Calculated properties

Crystal  Symmetry  Theory  Film's extinction coefficient k at 248 nm  Film's refractive index n at 248 nm
AgInTeSe  Cc  r2SCAN+rVV10 with the gap of HSE06, with independent particles  1.61  2.75
orthorhombic GaLaBa<sub>2</sub>Te<sub>3</sub>Se<sub>2</sub>  No. 46  r2SCAN with the gap of HSE06, with independent particles  1.96  2.81
cubic Al<sub>4</sub>Li<sub>4</sub>Na<sub>12</sub>GeTe<sub>12</sub>  No. 197  r2SCAN with the gap of HSE06, with independent particles  1.63  2.68
tetragonal sodium indium aluminum telluride (Na<sub>4</sub>In<sub>3</sub>AlTe<sub>8</sub>)  No. 81  r2SCAN+rVV10 with the gap of HSE06, with independent particles  1.62  2.72
tetragonal scheelite BVO  -  r2SCAN+U with the gap of HSE06, with independent particles  1.05  2.93
pyrochlore bismuth iridate  -  r2SCAN, with independent particles  1.41  2.77
SrPbMgMoO6  I-4  r2SCAN with the gap of HSE06, with independent particles  1.73  1.95
rhombohedral PtS<sub>2</sub> (platinum(IV) sulfide)  No. 166  r2SCAN+D4 with the gap of HSE06, with independent particles  2.04  1.92